compound; symmetry; theory; result
intermetallic TaRhCo; P6_3/mmc, No. 194; WC; density of states within about 0.2 eV of the Fermi level 0.927 states/eV per atom
intermetallic BaGa3Al; I4mm, No. 107; PBEsol; lowest optical phonon at the zone centre (negative if imaginary) 63.33 cm⁻¹